Simulation summary

[HSE06] cubic Hf4C (space group Pm-3m): computed energy gap = 0.00 eV
[r²SCAN] tetragonal BeCd4S5 (space group I-4), under 2 GPa pressure: softest optical mode frequency at q = 0 (negative if unstable) = 61.30 cm^-1, mean high-frequency relative permittivity = 5.456, long-wavelength refractive index n∞ averaged over polarisation directions = 2.336, extraordinary minus ordinary refractive index = 0.010
[LDA] Ba2ScBiO6 (space group R-3): mean high-frequency relative permittivity = 5.168, long-wavelength refractive index n∞ averaged over polarisation directions = 2.273
[r2SCAN+D3(BJ)] NbWIr6 (space group P-6m2): V/N = 14.5 Å³ per atom
[BEEF-vdW] orthorhombic ordered In0.2Ga0.2Al0.6N (space group Imm2): V/N = 11.9 Å³ per atom
[LDA] tetragonal ZnInAlSe4 (space group I-4): directionally averaged hole effective mass (harmonic mean) = 0.275 m0, isotropic shear modulus μ (Hill approximation) = 23.40 GPa, Hill-averaged Young's modulus = 59.27 GPa, elastic constant C11 = 61.73 GPa, elastic constant C12 = 28.85 GPa, elastic constant C13 = 34.71 GPa
[r²SCAN] Sn2O3 (space group P21/c): V/N = 14.0 Å³ per atom
[r²SCAN] monoclinic ordered YScSe1.5S0.5 (space group Pm), -3% equibiaxial strain in (001), other strain components zero: ⟨dNN⟩ = 2.633 Å, shortest Y nearest-neighbour distance = 2.702 Å, distance from yttrium to the furthest atom in its first coordination sphere = 2.907 Å
[HSE06] rhombohedral CaMnF6 (space group R-3m): heat of formation = -3.02 eV per atom
[HSE06] orthorhombic ordered CsCuClI0.5Br0.5 (space group Amm2), +3% [001] uniaxial strain: a = 7.518 Å, b lattice parameter = 4.395 Å, cell parameter along the c axis = 16.22 Å, ρ_calc = 4.155 g cm⁻³, ⟨dNN⟩ = 2.724 Å, shortest Cs nearest-neighbour distance = 3.479 Å
[PBEsol] TiSnO4 (space group I41md): softest optical mode frequency at q = 0 (negative if unstable) = 72.44 cm^-1, mean high-frequency relative permittivity = 5.987, long-wavelength refractive index n∞ averaged over polarisation directions = 2.447, extraordinary minus ordinary refractive index = 0.175
[r²SCAN] MgZnO2 (space group R-3m): V/N = 9.5 Å³ per atom
[HSE06] α-vanadium pentoxide, +3% [010] uniaxial strain (remark: doubtful: it relaxed to a cell whose proportions differ from the given one's by over 8%): softest optical mode frequency at q = 0 (negative if unstable) = 62.78 cm^-1
[r²SCAN] orthorhombic BaAu2GeTe4 (space group I222) (remark: doubtful: the gap is so narrow that the bands may be crossed or inverted): computed energy gap = 0.11 eV
[BEEF-vdW] monoclinic NiPdAg2O4 (space group P2/m) (remark: without LO-TO splitting): highest Γ-point phonon frequency = 574 cm^-1
[PBEsol] hexagonal Pt3In (space group P6_3/mmc): density of states within about 0.2 eV of the Fermi energy = 0.824 states/eV per atom